| crystal | space group | system | method | remark | result |
|---|---|---|---|---|---|
| monoclinic InGaZnO4 | P2/m, monoclinic | substitutional Mn impurity at the Ga site (MnGa), Ga and Zn ordered in rows, charge -1, spin 5/2, about Cs symmetry, nucleus: Zn with 4 O at 1.93 to 2.01 Å, 3.33 Å from the atom with the most spin, mean of 2 alike | DD-PBE0 on HSE06 geometries | - | net spin on the atom (in its Voronoi cell) 0.004 electrons |
| a-In-Zn-O (cation ratio In:Zn = 1:5) | - | O atom (bonded to 2 In and 2 Zn; 3.31 Å from the defect) at interstitial H (charge -1; as a hydroxyl; nearest metals Zn at 2.4 Å, Zn at 2.5 Å, Zn at 2.7 Å, Zn at 2.8 Å and In at 2.8 Å) | HSE06 on r2SCAN geometries | such values missed their lab check; a learned potential made the glass; it may ionize in a larger cell; metals trap two of the electrons, and in HSE06 such forms are almost never as stable as charge +1; includes a lasting rearrangement of the glass | quadrupole coupling C_Q of ¹⁷O 1.88 MHz |
| C replacing Si near the interface of Si4O5N2 on Si(001) | - | 1.5 Å into the amorphous Si4O5N2 from interface 2, at a site bonded to 1 N + 3 O | TASK | one site in one model; shallow levels aren't counted | stable charge across the gap of Si 0.00 e |
| cleavage of Zr-O in Zr(OH)3-OZr(OH)3 by HOOC-COOH in water, Zr(OH)3-OZr(OH)3 being a cluster model of ZrO2 | - | 3 further explicit waters, etchant at 1 mol/L, a path on which the metal first binds the new group | LC-ωPBE-D3(BJ)/SMD//B3LYP-D4 | this method missed its lab check; the change with temperature is unreliable; the metal has fewer neighbors than in many solids, so may react far more easily than its film; the metal may hold too few waters; ωB97M-V's barriers on metals are below measured ones; forms with a further bridge, which can be much lower, were left out | log10 of the Eyring rate per bond in s⁻¹ (80 °C, 1 mol/L of etchant) 5.2 |
| CoSi2(111) without adsorbates, its outer trilayer consisting of one Co plane between two Si planes | - | Cl atom (in Cl2Ga; bonded to Ga) of reacted GaCl3 (split into Cl2Ga (on Co and Si) and Cl (on Co and Si)), coverage 0.91 per nm² | r2SCAN+rVV10 | other products may be lower | bond length Cl-Ga 2.11 Å; height above the adsorbate-free surface's top heavy atom 3.6 Å |
| monoclinic HfO2(-111):S (3.1 S per nm² in place of O, initially bare) | - | recoil ejection of S from the surface, kick along the outward normal to the S atom, which has 2 S-Hf bonds to the surface and is outermost, 1.31 nm² cell at 0 K | HSE06 on r2SCAN geometries | not checked against measurements | frozen-atom removal energy (to take neutral S far away with every atom frozen) 7.01 eV |
| trigonal Ni2Al3 | P-3m1, trigonal | substitutional Cr impurity at the Al site (CrAl), the lowest of the inequivalent sites | PBEsol on r2SCAN geometries | not checked against measurements | solution energy (against bulk Cr and bulk Al) 2.23 eV |
| atomic I adsorbed on Al-terminated θ-CuAl2(001) precovered with 21.9 Cu per nm² | - | 1.46 nm² cell | rev-vdW-DF2 | this method missed its lab check on clean surfaces; the surface itself rearranges; the layer rearranges into a lower form than its reference; the layer is metastable | adsorption energy (negative if bound) -2.62 eV; change in adsorption energy from the clean surface (positive if weaker) 0.22 eV |
| Si-terminated PtSi(011) with one Pt atom 1.0 Å below the surface replaced by Nb | - | axes b < a < c | r2SCAN+rVV10 on rescaled rev-vdW-DF2 geometries | the same calculation in rev-vdW-DF2 missed its lab check on pure metals | substitution energy (Nb taken from solid Nb, Pt returned to solid Pt) 1.15 eV; segregation energy (from the like site 4.0 Å deep, negative if this site is favored) 0.30 eV |
| amorphous In-Ga oxide (In:Ga = 1:2) | - | Ga atom (bonded to 5 O; 2.58 Å from the defect) at interstitial H (charge -1; as a hydroxyl; nearest metals Ga at 2.4 Å, Ga at 2.6 Å, In at 2.6 Å, Ga at 2.7 Å and In at 3.0 Å) | HSE06 on r2SCAN geometries | such values missed their lab check; a learned potential made the glass; metals trap two of the electrons, and in HSE06 such forms are almost never as stable as charge +1 | quadrupole coupling C_Q of ⁷¹Ga 24.9 MHz |
| Al(C2H5)2(EtCp) adsorbed on Al-terminated NiAl(100) | - | - | r2SCAN+rVV10//rev-vdW-DF2 | the same calculation in rev-vdW-DF2 missed its lab check on binding energies; an adsorbate's ring lies on the surface, and has nearly left its metal; some starts fell apart, so it may be short-lived | harmonic free energy of adsorption at 10 Pa (200 °C) -1.49 eV; harmonic free energy of adsorption at 10 Pa (300 °C) -1.15 eV; harmonic free energy of adsorption at 10 Pa (400 °C) -0.81 eV |
| reaction Ru(dmbd)(CO)* → Ru(CO)* + dmbd* on Al/Ru-terminated RuAl(110) | - | dmbd: 2,3-dimethylbutadiene | harmonic transition-state theory on RPBE//rev-vdW-DF2 | close to its periodic image, so may depend on the cell's size | log10 of the forward rate constant in s⁻¹ (200 °C) -0.2; log10 of the forward rate constant in s⁻¹ (300 °C) 2.1; log10 of the forward rate constant in s⁻¹ (400 °C) 3.7; log10 of the backward rate constant in s⁻¹ (300 °C, per site at unit coverages) 9.1 |
| Pt(111), with a quarter layer of O in fcc hollows (2×2) | - | etch step *Pt + *OH + HCl(g) → *Pt-Cl + H2O(g) (HCl turning OH into H2O; once the site has reacted with 1 HCl), 1.07 nm² cell | r2SCAN+rVV10 | its electronic state is in doubt | length of the new Pt-Cl bond in the product 2.28 Å |
| In dangling bond (back-bonded to two P and one O) near the Al2O3/In-terminated InP(001) interface | - | 0.5 Å into the InP from interface 1, the upper cation-terminated (001) face of InP against Al2O3, total charge +1, reaction: In-H → bare In + H in a nearby bond | HSE06 + transition-state theory with a kT/h prefactor | one path at one site in one model; the bonds that change differ from those named; not checked against measurements | log10 of the zero-point-corrected reverse rate per second (at 125 °C) 4.6; log10 of the zero-point-corrected reverse rate per second (at 400 °C) 8.2 |
| zinc-blende InP | F-43m, cubic | Mg–vacancy complex (MgIn–VP), charge +1, spin 1/2, about C3v symmetry, nucleus: P with 4 In at 2.52 to 2.59 Å, 2.52 Å from the atom with the most spin, mean of 6 alike | DD-PBE0 on HSE06 geometries | this charge is never the stable one | net spin on the atom (in its Voronoi cell) 0.018 electrons |
| the reaction Rh(CH3C(O)CHC(CH2)O)(acac)2* → Rh(acac)2* + CH3C(O)CHC(CH2)O* on Rh(111) precovered with 23.5 B per nm² | - | 1.57 nm² cell, acac: acetylacetonate | harmonic transition-state theory on RPBE//rev-vdW-DF2 | the surface itself rearranges; the layer rearranges into a higher form than its reference, and a lower one may exist; the layer has a lower arrangement that the search missed; counts from the reactant's rearranged layer; the search may have missed a lower arrangement of the layer | log10 of the backward rate constant in s⁻¹ (300 °C, per site at unit coverages) -6.5 |
| H-terminated Ge(111) (one H per surface Ge atom) | - | etch step (*Ge)GeH(OH)2 + HCl(g) → *GeH + GeHCl(OH)2(g) (HCl breaking the last Ge-Ge back bond), 1.25 nm² cell | HSE06-D3(BJ)//r2SCAN+rVV10 with a ωB97M-V cluster correction | r2SCAN+rVV10 missed its lab check on barriers | activation barrier (from the adsorbed state) 1.68 eV; transition-state energy (relative to the separated reactants) 1.36 eV; reverse barrier (from the adsorbed products) 1.74 eV |
| zinc-blende SiGe | F-43m | Co on Si's site, an ordered alloy, charge -1, spin 1, about Cs symmetry | PBEsol on HSE06 geometries | - | net spin on all the Co atoms 1.35 electrons; net spin on all the Ge atoms 0.36 electrons; net spin on all the Si atoms 0.29 electrons |
| aqueous conversion of [Zr(C4H2O4)(OH)2(H2O)2] (distorted octahedral, singlet, ligand bound by 2 carboxyl O) to [Zr(C4H3O4)(OH)3(H2O)2] (octahedral, singlet, ligand bound by 1 carboxyl O, protonated at carboxyl O) | - | balanced by liquid water; ligand, in any protonation state: maleate | ωB97M-V/SMD//B3LYP-D4 with no outer waters | not checked against measurements | standard Gibbs energy change at 25 °C 9.6 kJ/mol |
| pristine (10-10) face of GaN | - | ordered monolayer of the carboxylic acid C13H26O2 (R-COOH → RCOO* + H*, R = dodecyl, H* on a surface anion), 2.43 molecules per nm², 2 per cell | rev-vdW-DF2 | this kind of calculation missed its lab check; such changes were mostly too negative | change in work function on coating (the step in the vacuum level, with no band bending) -1.07 eV |
| reaction SiCl* + H* → HCl* + Si* on Ni-terminated δ-Ni2Si(100) (axes b < a < c) precovered with 15.3 Si per nm² | - | 1.05 nm² cell | harmonic transition-state theory on r2SCAN+rVV10//rev-vdW-DF2 | the same calculation in rev-vdW-DF2 missed its lab check on clean surfaces' barriers; the barrier may be too high, as the path starts above the reactants' lowest state | log10 of the backward rate constant in s⁻¹ (300 °C, per site at unit coverages) 6.0 |
| rutile TiO2/HfO2 (101) superlattice | - | 3 and 1 cation planes in turn, stress-free, space group Pc, the ideal rutile cell's axes, single domain at 0 K and fixed strain | DFT (PBEsol) | the same calculation in r2SCAN+rVV10 missed its lab check; the rutile cell can't hold a distortion that may lower it; functionals disagree on whether it's polar; the cell is polar, so this may be a frozen ferroelectric's response; undoped rutile TiO2 comes out much too soft | permittivity between fields of ±1 MV/cm (normal to the layers) 121; polarization induced by 1 MV/cm (normal to the layers, in the stiffer sense) 9.75 μC/cm²; energy density stored at 1 MV/cm (normal to the layers, in the stiffer sense) 4.80 J/cm³; polarization induced by 1 MV/cm (normal to the layers, in the softer sense) 11.45 μC/cm²; energy density stored at 1 MV/cm (normal to the layers, in the softer sense) 5.69 J/cm³ |
| the reaction WBr5(g) + 5/2 CH3CH2OH(g) → W(s) + 5/2 CH3CHO(g) + 5 HBr(g) | - | - | ωB97M(2) with measured sublimation enthalpies | the same calculation in ωB97M-V missed its lab check | reaction enthalpy at 298 K 2.52 eV |
| (Sr, Ge) co-doped layered hexagonal AlN with 12.5% Sr and 12.5% Ge on the cation sites, layers held flat | - | stress-free, one quasi-random Al36Sr6Ge6N48 cell | r2SCAN+rVV10 | not checked against measurements | energy relative to the wurtzite phase 340.7 meV per formula unit |
| Ti2AlC | P63/mmc | interstitial Rh | r2SCAN meta-GGA | not checked against measurements | solution energy (against bulk Rh) -0.27 eV |
| the aqueous reaction H3PO4 + [SiF3(OAl(OH)3)]⁻ → SiF3(OP(O)(OH)2) + [Al(OH)4]⁻ | - | undissociated molecules at 1 mol/L in pure water, no explicit solvent | LC-ωPBE-D3(BJ)/SMD//B3LYP-D4 | checked against only a few measurements | Gibbs energy of reaction at 25 °C 65.9 kJ/mol |
| aqueous [Rh(NH3)2(H2O)4]³⁺ | - | octahedral, singlet | B3LYP-D4/C-PCM with no outer waters | - | highest harmonic wavenumber 3778 cm-1 |
| S-covered Nb(110) at a coverage of 9.8 S atoms/nm², starting from the clean surface | - | reaction S(g) → S(surface), 0.92 nm² cell | RPBE//r2SCAN+rVV10 | r2SCAN+rVV10 missed its lab check; a rebuilt layer, which a real surface needn't reach | mean reaction energy (from zero up to this coverage) -5.33 eV |
| WCl5 adsorbed on bare bixbyite In2O3(111) | - | coverage 0.56 per nm², reacted: split into WCl4 (on In and O) and Cl (on In), 1 W-Cl bond opened | HSE06-D3//r2SCAN+rVV10 | not checked against measurements; other products may be lower | reactive adsorption energy from the gas (negative if exothermic) -3.79 eV |
| 4H-SiC(11-20), clean before adsorbing 29.8 H nm⁻² | - | 1.07 nm² cell | r2SCAN+rVV10 | a rebuilt layer, which a real surface needn't reach | mean Bader charge before the modification (surface C bonded to 1 H of the added atoms) -2.82 e; mean Bader charge after the modification (surface C bonded to 1 H of the added atoms) -2.20 e; mean length of the intact back bonds to Si before the modification (surface C bonded to 1 H of the added atoms) 1.849 Å; mean length of the intact back bonds to Si after the modification (surface C bonded to 1 H of the added atoms) 1.868 Å |
| a-Ga-Zn-O (cation ratio Ga:Zn = 1:2) | - | O atom (bonded to 1 Ga and 3 Zn; 3.03 Å from the defect) at an O vacancy with one H 4.0 Å away (charge -1; as H on metal; the missing O was bonded to 1 Ga and 2 Zn; the metals nearest to the vacant site are Zn at 1.4 Å, Zn at 1.7 Å, Ga at 2.1 Å, Ga at 3.1 Å and Zn at 3.2 Å) | HSE06 on r2SCAN geometries | such values missed their lab check; a learned potential made the glass; metals trap two of the electrons, and in HSE06 such forms are almost never as stable as charge +1; the sign means little, as η is near 1 | quadrupole coupling C_Q of ¹⁷O 2.12 MHz |
| tetragonal Mo5Si3 | I4/mcm, tetragonal | W5Si3-type structure, in shear on (110) along [1-11], other stresses relaxed | r2SCAN meta-GGA | this method missed its lab check | ideal shear strength (first peak of the true stress) 19.4 GPa; ratio of the ideal strength to the shear modulus 0.143 |